harmonic transition-state theory on optB88-vdW//rev-vdW-DF2 run on elementary step CCHCHCHCCHCHC* + * → CHCHCCHCHCHC* + C* on Pt(111) (remark: the same calculation in rev-vdW-DF2 missed its lab check on barriers) finished: log10 of the rate constant of the forward reaction in s⁻¹ at 200 °C = -2.3, log10 of the rate constant of the forward reaction in s⁻¹ at 300 °C = 0.3, log10 of the rate constant of the forward reaction in s⁻¹ at 400 °C = 2.1, log₁₀(k_−1/s⁻¹), reverse step, per site with θ = 1 for each reacting adsorbate, T = 300 °C = 0.8
r²SCAN+rVV10 run on w-Ga0.67Sc0.33N(0001) capacitor (Cu(111) electrodes, shorted, V = 0), d = 8 cation planes, chain-ordered alloy, fcc Cu electrode strained to the film, abrupt interfaces, one domain, interface at the tip of the polarization (remark: not checked against measurements) finished: interplanar distance from the film's interfacial cation layer to the nearest electrode plane = 2.39 angstrom, first-layer buckling of the electrode = 0.38 angstrom, area-normalized Bader charge of the adjacent half-electrode = -2.21 e/nm², Bader atomic charge averaged over the film's outermost N atoms = -1.64 e, maximum N–cation rumpling at the film's termination (positive for N outward) = -0.62 angstrom
r²SCAN+rVV10 run on 4H-SiC(0001), with one F on each top Si atom, etch step (*C)3SiF + F(g) → (*C)2SiF2 + *C• (F• breaking the Si-C back bond, from the Si side), 0.98 nm² cell (remark: on the hexagonally stacked one of this polytype's two terraces) finished: new Si–F bond length in the product = 1.60 angstrom
hybrid DFT (HSE06) run on wurtzite AlN (space group P6_3mc), zirconium-sulfur pair (Zr_Al–S_N), lowest-energy configuration for each charge state (remark: not checked against measurements) finished: lowest eigenvalue of the elastic dipole tensor in charge state 0 (positive for lattice expansion) = 26.4 eV, intermediate principal elastic dipole component, charge 0 (sign convention: positive = expansive) = 30.7 eV, maximum eigenvalue of the elastic dipole tensor Pij for q = 0 (positive = expansive) = 30.7 eV